First-principles data

When one Mg-for-Al substitution 1.1 Å deep in Al$_{3}$Ti(110) with Al termination is calculated with rev-vdW-DF2, the Mg z-coordinate relative to the top atoms of the clean slab (positive towards vacuum) is -1.07 Å, the Mg displacement from the ideal lattice site is 0.03 Å, the distance between Mg and the closest Ti atom is 2.78 Å, the distance between Mg and the closest Al atom is 2.80 Å, the AIM atomic charge q_Mg is 1.35 e and the max. host atom displacement is 0.07 Å.
We ran rev-vdW-DF2 on Mg in place of one Ti atom 1.8 Å below the Si-terminated C54-TiSi2(111) surface (axes a < b < c) (remark: the clean surface is partly reconstructed) and found that its Mg z-coordinate relative to the top atoms of the clean slab (positive towards vacuum) is -1.26 Å, its Mg displacement from the ideal lattice site is 0.50 Å, its distance between Mg and the closest Si atom is 2.68 Å, its distance between Mg and the closest Ti atom is 3.04 Å, its AIM atomic charge q_Mg is 1.52 e and its max. host atom displacement is 0.30 Å.